Task: estimate the r2SCAN+rVV10 result for W_Hf at the 180° domain wall on (010) in polar orthorhombic Hf₀.₅Zr₀.₅O₂ (space group Pca2_1) (domains sharing one tetragonal pattern with their polar layers in register, cation types alternating plane by plane along c, charge +2, defect site (0, 0, 0) of the paraelectric parent cell, wall coverage of one defect per 53 Å²) (remark: not checked against measurements; uncorrected for its images' field, which can attract the wall).
Answer: abs(ΔE) between the two domains 0.000 eV

Task: estimate the DD-r2SCAN + one-dimensional multiphonon theory with HSE06 coupling result for silicon-site beryllium in 4H-SiC (hexagonal Si site, spin moment 2 μB in charge state 0 and 1 μB in charge state -1) (remark: the spin is unsure; the carrier changes its orbital on the way; from an extrapolated curve; near or past the s-wave limit, so it only shows fast capture; such values missed their lab check badly, and real capture can be far faster).
Answer: direct non-radiative multiphonon capture cross-section for holes at 300 K, defect initially in charge state -1 1.2e-12 cm²

Task: estimate the HSE06 on r2SCAN geometries result for Si (Fd-3m) with Ge on 1.56% of the Si sites (7.7×10²⁰ cm⁻³) (periodic array of neutral dopants, at the undoped r2SCAN lattice, no spin-orbit coupling) (remark: not checked against measurements).
Answer: conduction band velocity renormalization v/v_undoped at the nominal Fermi level for one electron per dopant (corrected for Brillouin-zone folding) 1, conduction-band unfolding weight at the nominal Fermi energy for one electron per impurity 99 %, Ge character of the CB (at EF for 1 e⁻ per dopant) 2.0 % and projected weight of the undoped conduction band on the atom to be replaced, at the level one electron per dopant would reach 1.6 %

Q: What does rev-vdW-DF2 give for ruthenium incorporated at one Si lattice site 4.6 Å beneath the NiSi₂(111) surface (Si-terminated) (Ru displaced from the lattice site after relaxation) (remark: this method missed its lab check on pure metals)?
A: The E_sub (Ru replacing Si, solid Ru and Si as references) is 0.22 eV.

Task: estimate the ωB97M-V//ωB97X-D3(BJ) result for the gas-phase dissociation BiCl2⁻ → BiCl + Cl⁻ (remark: not checked against measurements).
Answer: dissociation energy (T = 0 K) 1.55 eV

Task: estimate the harmonic transition-state theory on optB88-vdW//rev-vdW-DF2 result for surface decomposition of SiF₄* to SiF₃* + F* on the Si termination of NbSi₂(101̄2) (remark: the same calculation in rev-vdW-DF2 missed its lab check on barriers).
Answer: log10 of the rate constant of the forward reaction in s⁻¹ at 200 °C 4.9, log10 of the rate constant of the forward reaction in s⁻¹ at 300 °C 6.0, log10 of the rate constant of the forward reaction in s⁻¹ at 400 °C 6.8, log10 of the reverse rate coefficient in s⁻¹ per surface site at 300 °C, for unit coverages of the reacting species 4.1 and log10 of the reaction probability per gas-surface collision at 300 °C -6.5

Q: What does RPBE//rev-vdW-DF2 give for the surface dissociation step CH₂CCH* + * → CHCCH* + H* on Co/Si-terminated CoSi₂(110) (remark: not checked against measurements)?
A: The reaction energy at infinite separation of the adsorbed species is 0.59 eV.

Task: estimate the scalar-relativistic Hartree-Fock result for a pair of neutral Ru and I atoms in vacuum (lowest electronic state found, head-on collision, vs. center-of-mass energy) (remark: not checked against measurements).
Answer: minimum interatomic separation R_min in a collision at 1 eV 2.108 Å, minimum interatomic separation R_min in a collision at 3 eV 1.992 Å, minimum interatomic separation R_min in a collision at 10 eV 1.780 Å, minimum interatomic separation R_min in a collision at 30 eV 1.536 Å, minimum interatomic separation R_min in a collision at 100 eV 1.246 Å and minimum interatomic separation R_min in a collision at 300 eV 0.979 Å